Computed values

crystal & system & method & remark & insertion energy relative to an isolated W atom [eV] \\
\hline
W_i in amorphous LaAlO3 & charge +6, Fermi level at the gap centre, ⟨lowest-energy site⟩ averaged over the simulation cells & HSE06 on r2SCAN geometries & not checked against measurements; a learned potential made the glass & -6.35 \\